Simulation summary

crystal, space group, case, theory, remark, result
Ag6ZnGa, P4/mmm, "neutral Zn(i), 32-atom cell", HSE06, -, "near-Fermi-level density of states (DOS, window half-width ≈ 0.4 eV) 0.238 states/eV per atom"
Ba3Pd3Cu, -, "thin film exposing the (001) face, about 15 Å thick (on the ordered crystal's own axes), with Au for the outermost Pd", PBEsol, -, "near-Fermi-level density of states (DOS, window half-width ≈ 0.2 eV) 0.633 states/eV per atom"
ZrIrGa2, Cmcm, "(110)-oriented surface, 7.7 Å film", HSE12s, -, "near-Fermi-level density of states (DOS, window half-width ≈ 0.2 eV) 0.395 states/eV per atom"
MgSc4C2S, P-6m2, "(11-20)-oriented surface, 6.7 Å film", r2SCAN, -, average nearest-neighbour interatomic distance 2.299 Å; distance between the top and bottom atomic planes of the slab 5.693 Å; shortest nearest-neighbor distance 2.101 Å
Hg8N4ICl3, P-3m1, -, PBEsol, -, average electron effective mass 0.31 m_e
MoPd6Zn, P4/mmm, -, r2SCAN, -, average volume per atom 15 Å³/atom
Cu2InAlS4, I-42m, "Pb(Cu), 1 in 8", PBEsol, -, energy of substitution 2.1 eV
SrZn2P2, I4/mmm, "Ag(Zn), 1 in 10", HSE06, doubtful: it includes the strain energy of another functional's geometry, energy of substitution 1.1 eV
SiS (silicon monosulfide), Cmc2_1, "2D sheet, 1 layer", HSE06+D3, -, theoretical E_g 1.1 eV
BiSb2Te3, P-3m1, -, PBEsol0, doubtful, theoretical widest band gap in the vicinity of the Fermi level 0.322 eV; theoretical HOMO-LUMO gap 0.322 eV
CdZnS2, Pmn2_1, "(110)-oriented surface, 3.4 Å film", HSE06, -, ionisation energy 6.5 eV
ferroelectric lithium niobate, R3c, "Ni(Li), 1 in 8", LDA, -, total spin moment m_s of the cell 1 Bohr magnetons; maximum site-projected spin moment 1.109 Bohr magnetons